Calculated properties

When tetragonal C₁₂H₈CdN₂O₄S [P4̄2₁m] is calculated with r²SCAN+rVV10, the bulk modulus B is 37 GPa.

When orthorhombic MgHf₂N₃ [Pnma] is calculated with DFT-r2SCAN, the CIE L* is 61, the a* coordinate in CIELAB color space is 21, the CIE b* is 42 and the metric chroma C*ab is 47.